Simulation summary

crystal, space group, method, result
F30 Mg1 V4 Zr5, R-3, r2SCAN+U, enthalpy of formation -3.73 eV per atom
Ca2RuO3Cl, Cmcm, r2SCAN+rVV10, largest atomic magnetic moment 0.56 μ_B; μ0M 0.00 T; energy by which FM order is favored over the best competing order -43 meV per magnetic atom
Ag1 Lu17 O32 Sr6, Pm, HSE06, magnetic moment per atom 0.00 μB/atom
B2 Mg3 O2, R-3m, PBE, enthalpy of formation -1.54 eV per atom